compound & symmetry & system & experiment & method & remark & result \\
\hline
rock-salt ScP & - & - & - & PBEsol & - & DOS at the Fermi level 0.126 states/eV per atom \\
BaPbTi2O6 & P4/mmm & on the lattice of BaPbSn2O6 & - & r2SCAN & - & average nearest-neighbor distance 2.210 Å; average distance from the Ti site to its 6 nearest neighbors 2.052 Å \\
Na$_4$Br$_3$Cl & Pm$\bar{3}$m, no. 221 & under biaxial strain of +2% in the (001) plane & - & LDA (VWN) & - & m$_e$* 0.32 m_0 \\
RbLiTa2O6 & R32 & - & - & MACE-MPA-0 (machine-learned potential) & - & volume 12.8 A^3/atom \\
HfNb2CN2 & I4mm & - & - & MACE-MPA-0 (machine-learned potential) & - & elastic modulus C$_{44}$ 92.44 GPa; ν (Hill average) 0.306; polycrystalline longitudinal sound velocity 6.942 km/s; polycrystalline shear wave velocity 3.673 km/s; elastic Debye temperature θ$_D$ 543.5 K \\
ScIn$_2$GaO$_6$ & R3, no. 146 & under biaxial strain of -1.5% in the (0001) plane & - & PBEsol & - & calculated min. direct gap 2.353 eV \\
MoReTe$_4$ & Cm, no. 8 & uniaxial [010] strain of -1.5% & - & r2SCAN+rVV10 & - & average DOS within approximately ±0.2 eV of the Fermi level 0.375 states/eV per atom \\
W$_3$TaS$_2$Se$_6$ & P3m1, no. 156 & - & - & PBE & doubtful: it includes the strain energy of another functional's geometry & ΔH$_f$ -0.65 eV per atom \\
L12 Cu3Ag & Pm-3m & +1% biaxial strain in the (001) plane & - & PBEsol & - & volume 12.8 A^3/atom \\
Ga$_4$As$_3$P & Cm, no. 8 & - & - & r2SCAN+D3(BJ) & - & direction-averaged hole mass m$_h$ (harmonic mean) 0.185 m_0 \\
anatase HfO$_2$ & I4$_1$/amd, no. 141 & - & - & LDA & doubtful & average nearest-neighbor distance 2.034 Å; lattice parameter along the a axis 3.946 Å; unit-cell parameter c 10.40 Å; average distance from the Hf site to its 6 nearest neighbors 2.058 Å \\
SnO$_2$ & P4$_2$/nmc, no. 137 & at 2 GPa & SnO2 (rutile, P42/mnm) at ambient pressure: highest zone-centre phonon = 777 cm⁻¹ (single crystal, B2g mode) & MACE-MPA-0+D3(BJ) (machine-learned potential) & without LO-TO splitting & highest optical phonon frequency at Γ 694 1/cm \\
CaAgCoAs$_2$ & I$\bar{4}$m2, no. 119 & under biaxial strain of -0.75% in the (110) plane & - & PBEsol & not the ground state & volume 18.0 A^3/atom \\
MoSSe & - & isolated sheet, both in-plane lattice constants changed by -1% & - & PBE0@PBE & - & valence band maximum below the vacuum level 6.09 eV \\
L12 Fe3Pt & Pm-3m & at 3 GPa & Fe3Pt (Cu3Au type, Pm-3m) at ambient pressure: ordered moment = 2.7 μB (for Fe, 4.2 K, atomically ordered) & r2SCAN & - & average DOS within approximately ±0.2 eV of the Fermi level 0.985 states/eV per atom; near-E$_F$ spin polarization -68.80 %; largest atomic spin magnetic moment 3.032 μ_B \\
SnPb3CGe3 & Cm & - & - & r2SCAN & - & mass density 7.370 g/cm^3; average nearest-neighbor distance 2.438 Å; lattice parameter along the a axis 8.528 Å; b-axis length 8.577 Å; unit-cell parameter c 7.329 Å; angle between the a and c axes of the conventional cell 125.4 ° \\
InAs & P63/mmc & - & - & LDA & - & average DOS within approximately ±0.2 eV of the Fermi level 0.392 states/eV per atom; average Fermi velocity 8.154 10⁵ m/s; energy difference ΔE with respect to the wurtzite phase 177.8 meV per atom \\
W2SeTe3 & P-3m1 & at 2 GPa & - & PBE+D3(BJ) & - & lattice parameter along the a axis 3.407 Å; unit-cell parameter c 26.45 Å; mass density 10.36 g/cm^3; average nearest-neighbor distance 2.651 Å; minimum first-shell distance around Te 2.701 Å; distance from tellurium to the furthest atom in its first coordination sphere 2.708 Å \\
L12 ZnPt3 & Pm-3m & - & a = 3.893 Å (L1_2, below about 800 C) & PBE & - & mass density 17.82 g/cm^3; average nearest-neighbor distance 2.778 Å; lattice parameter along the a axis 3.928 Å; average distance from the Zn site to its 12 nearest neighbors 2.778 Å \\
SrBiS$_2$F & P4/nmm, no. 129 & - & - & PBE+D3(BJ) & doubtful & average high-frequency dielectric constant 11.78; isotropically averaged refractive index n(λ → ∞) 3.433 \\
Pb$_2$HfZrO$_6$ & P4mm, no. 99 & - & - & SevenNet-0 (machine-learned potential) & - & ΔH$_f$ -2.53 eV per atom \\
Ba$_2$PbTiO$_6$ & Fm$\bar{3}$m, no. 225 & - & - & SevenNet-l3i5 (machine-learned potential) & - & bulk modulus K 137 GPa \\
Li$_5$Cl$_4$Br & Immm, no. 71 & (010)-plane biaxial strain: +2.4%, cell clamped out of plane & - & PBEsol & - & calculated min. direct gap 5.300 eV \\
Al$_3$PAs$_2$ & P3m1, no. 156 & - & - & HSE03 & - & calculated min. direct gap 2.805 eV \\